When orthorhombic CoFeB2 (Pmc21, no. 26) (-3.6% biaxial strain in the (001) plane) is calculated with vdW-DF-C09, the average DOS within approximately ±0.2 eV of the Fermi level is 0.543 states/eV per atom, the spin polarisation in the vicinity of the Fermi level is -56.94 % and the largest local spin magnetic moment μ_spin is 1.031 μB.
We ran GGA-PBE on hexagonal rhenium(VI) oxide (P6322, no. 182) and found that its average DOS within approximately ±0.2 eV of the Fermi level is 0.216 states/eV per atom.
When hexagonal MoNbS2Se2 (P-6m2, no. 187) (+1.5% biaxial strain in the (0001) plane) is calculated with GFN1-xTB (tight binding) (remark: doubtful: it relaxed to a cell whose proportions differ from the given one's by over 8%), the average DOS within approximately ±0.2 eV of the Fermi level is 0.864 states/eV per atom, the E_strained − E_unstrained is 3.888 meV atom⁻¹ and the mean in-plane normal stress in the tension-positive convention is 2.186 GPa.
We ran vdW-DF on Ti (P6/mmm) and found that its average DOS within approximately ±0.2 eV of the Fermi level is 1.022 states/eV per atom.
We ran GGA-PBEsol on Cu3Al (Pmmn) (+1% biaxial strain in the (010) plane, other dimensions held) and found that its average DOS within approximately ±0.2 eV of the Fermi level is 0.332 states/eV per atom.
When cubic vanadium metal (Im-3m, no. 229) (+1.5% biaxial strain in the (110) plane, other dimensions held) is calculated with GGA-PBEsol, the average DOS within approximately ±0.2 eV of the Fermi level is 1.766 states/eV per atom, the average band velocity magnitude at EF is 3.950 10⁵ m/s, the E_strained − E_unstrained is 7.063 meV atom⁻¹ and the mean in-plane normal stress in the tension-positive convention is 5.919 GPa.
We ran GGA-PBE on ZrSnSe4 (P-4m2) and found that its average DOS within approximately ±0.2 eV of the Fermi level is 0.197 states/eV per atom.
We ran GGA-PBEsol on LiAu6Cd (P4/mmm) and found that its average DOS within approximately ±0.2 eV of the Fermi level is 0.311 states/eV per atom.
We ran PBE+D3(BJ) on orthorhombic ZrBaTe6 (Amm2, no. 38) (-1.5% biaxial strain in the (001) plane) and found that its average DOS within approximately ±0.2 eV of the Fermi level is 0.350 states/eV per atom, its E_strained − E_unstrained is 6.358 meV atom⁻¹ and its mean in-plane normal stress in the tension-positive convention is -2.360 GPa.
We ran PBE+D3 on rhombohedral GaInSe3 (R3c, no. 161) (remark: doubtful) and found that its average DOS within approximately ±0.2 eV of the Fermi level is 0.039 states/eV per atom.
When trigonal Re2SSe3 (P3m1, no. 156) is calculated with LDA, the average DOS within approximately ±0.2 eV of the Fermi level is 0.714 states/eV per atom.
We ran PBE+rVV10L on tetragonal tungsten digermanide (I4/mmm, no. 139) and found that its average DOS within approximately ±0.2 eV of the Fermi level is 0.263 states/eV per atom and its average band velocity magnitude at EF is 4.619 10⁵ m/s.
We ran MS2 on a sheet of ReSSe and found that its average DOS within approximately ±0.2 eV of the Fermi level is 0.619 states/eV per atom.
When tetragonal VHfN2 (P4/mmm, no. 123) is calculated with LDA (remark: doubtful), the average DOS within approximately ±0.2 eV of the Fermi level is 0.796 states/eV per atom and the average band velocity magnitude at EF is 4.205 10⁵ m/s.
When monoclinic NiTiZr2Si4 (Pm, no. 6) is calculated with WC, the average DOS within approximately ±0.2 eV of the Fermi level is 0.500 states/eV per atom.
We ran GGA-PBEsol on tetragonal WNbO5 (I4mm, no. 107) and found that its average DOS within approximately ±0.2 eV of the Fermi level is 0.276 states/eV per atom.